First-principles data

decomposition of chemisorbed or physisorbed Rh(C2H5)(PF3)2 to surface-bound Rh(C2H4)(PF3)2 and H on Al/Rh-terminated RhAl(110)
functional: RPBE//rev-vdW-DF2
remark: this method puts whole depositions too far uphill
ΔEr (each adsorbed species calculated separately): -0.27 eV

m-zirconium(IV) oxide, tellurium dopant on an oxygen site (Te_O), 3-coordinate O site, mean O–Zr bond length 2.09 Å, spin-only moments 1 μB (charge +3) and 0 μB (charge +2), charge +3 in a higher-lying local minimum
functional: DD-r2SCAN
remark: it has rearranged away from the named sites; one charge is never the lowest (negative U)
transition level ε(+2/+3) measured from the VBM: 2.33 eV
transition level ε(+2/+3) measured down from the CBM: 3.68 eV

a-SiO2 with an OH site density of 4.1 sites/nm², reaction [C4H12NSi]* + Ru(C6H6)(chd) → [C4H12NSi]Ru(C6H6)* + chd (Ru(C6H6)(chd) = (benzene)(1,3-cyclohexadiene)ruthenium) at a full inhibitor layer of bis(dimethylamino)dimethylsilane (bound by SiMe2(NMe2)2 + H* → SiC4H12N* + C2H7N; 2.1 per nm²), supercell area 1.45 nm², p_gas = 10 Pa
functional: transition-state theory on HSE06-D3(BJ)//r2SCAN+rVV10
remark: not checked against measurements; from a constrained structure, not a true saddle; one patch of a glass that a learned potential made; the slab has a lower form; the true top may be higher; with estimated vibrations
log10 of the surface reaction rate constant relative to the adsorbed state, k in s⁻¹, T = 250 °C: -20.4

aqueous equilibrium [Sn(H2O)6]⁴⁺ + Cl⁻ ⇌ [SnCl(H2O)5]³⁺ + H2O
functional: ωB97M-V/SMD//B3LYP-D4 with 12 explicit outer waters
remark: this method missed its lab check; the method's mean absolute error on like measurements is 1.8 log units
log10 of the complex formation constant at 25 °C: 4.9
standard Gibbs free energy of reaction at 25 °C: -27.8 kJ mol⁻¹

am-InGaZnO4, In atom (neighbours O at 2.01, 2.10 and 2.15 Å; H at 1.78 Å; nearest metal Ga at 3.17 Å; 1.78 Å from the defect) at an O vacancy holding two H (charge 0; as two H on metals; the missing O was bonded to 3 In and 1 Zn; nearest metals In at 2.1 Å, In at 2.3 Å, Zn at 2.3 Å, In at 2.4 Å and Zn at 2.9 Å)
functional: r2SCAN
remark: such values missed their lab check, which had only other elements; a learned potential made the glass; includes a lasting rearrangement of the glass
quadrupole coupling constant C_Q of ¹¹⁵In: -316 MHz
asymmetry parameter η of the electric field gradient tensor: 0.47

single Ti adatom on free-standing pristine graphene under 4% biaxial tensile strain
functional: RPBE on r2SCAN+rVV10 geometries
remark: not checked against measurements
permeation barrier across the sheet, referenced to the landing site: 5.52 eV

surface dissociation step CO(ad) → C(ad) + O(ad) on CoSi(100), Co/Si termination
functional: RPBE//rev-vdW-DF2
transition-state energy relative to the adsorbed reactant: 3.03 eV
transition-state energy referenced to the vapor-phase reactant: 1.31 eV

AsHI → AsI + H (gas phase)
functional: r2SCAN-D4//ωB97X-D3(BJ)
remark: not checked against measurements
0 K bond dissociation energy: 2.72 eV

amorphous In-Ga-Zn oxide (In:Ga:Zn = 1:1:2), O atom (of a hydroxyl; neighbours Ga at 1.88 Å (which has 4 O), Zn at 2.04 Å (4 O); H at 0.981 Å; 0.98 Å from the defect) at interstitial H (charge +1; as a hydroxyl; nearest metals Ga at 2.3 Å, Zn at 2.4 Å, Ga at 2.7 Å, Zn at 2.9 Å and Ga at 3.6 Å), 1 eV broadening, energy scale calibrated to ZnO's measured peak
functional: r2SCAN with a full core hole
remark: not checked against measurements; a learned potential made the glass
O K-edge XANES peak height (absolute cross section, peak 1 of 2): 1.47 Mb
maximum cross-section σ_max of O K-edge absorption peak 2 of 2: 1.12 Mb

a rearranged form of amorphous Ta2O5 with OH, after adsorbing 4.7 HF per nm², 1.27 nm² cell
functional: r2SCAN+rVV10
remark: a rebuilt layer, which a real surface needn't reach; one patch of a glass that a learned potential made
avg. Bader partial charge prior to modification, surface Ta binding 1 added F: 3.02 e
final-state mean Bader charge of surface tantalum bonded to 1 added F: 3.10 e
⟨d(Ta–O)⟩ of the intact back bonds before modification for surface Ta bonded to 1 of the added F atoms: 1.950 Å
mean bond distance from surface Ta carrying 1 added F to its back-bonded O neighbours, intact bonds, after modification: 1.969 Å

rutile (titanium(IV) oxide), fluorine dopant on an oxygen site (F_O), charge 0, spin 1/2, about Cs symmetry, nucleus: Ti with 6 O at 1.92 to 2.00 Å, 3.5 Å from the atom with the most spin
functional: PBEsol on HSE06 geometries
remark: not checked against measurements
nuclear quadrupole coupling constant CQ of ⁴⁷Ti: -11.0 MHz

Ta((CH3)3CN)(N(CH3)2)3 adsorbed on Al-terminated Al3Ta(110) precovered with 15.1 H per nm², slab cell with a surface area of 1.86 nm²
functional: RPBE//rev-vdW-DF2
remark: the same calculation in rev-vdW-DF2 missed its lab check on clean surfaces
surface binding energy of the adsorbate, Eb (negative if bound): 1.04 eV

anatase TiO2 supercell of 8 formula units with 2 Ti replaced by In and 1 O vacancy, lowest-energy configuration found, zero stress, space group P1
functional: DD-PBE0 on r2SCAN+rVV10 geometries
remark: not checked against measurements; the anatase cell is probably only metastable; the anatase cell is partly reconstructed
calculated bandgap: 4.44 eV

gaseous SiCl(OH)3, name: chlorotrihydroxysilane
functional: ωB97M-V without VV10//ωB97X-D3(BJ)
remark: not checked against measurements
electronic contribution to the mean static polarizability: 7.31 Å3

gas-phase dissociative electron attachment e⁻ + Ru(CO)2(CNMe) → Ru(CO)(CNMe)⁻ + CO, CNMe: methyl isocyanide
functional: ωB97M-V//ωB97X-D3(BJ)
remark: not checked against measurements
thermochemical reaction threshold ΔE(0 K): 1.02 eV

a free-standing (100) film of 6 cation layers cut from monoclinic (P21/c) HfO2, with 2 HF taken up on each face per 27 Å² cell
functional: HSE06 on r2SCAN+rVV10 geometries
remark: not checked against measurements
γ_surf (mean of both faces, relative to the crystal and free HF at 0 K): -0.73 J/m2
excess energy over the bulk monoclinic (P21/c) polymorph and free HF molecules at 0 K: -205.6 meV per cation
average adsorption energy E_ads per HF molecule, referenced to the clean slab (negative if favourable): -2.163 eV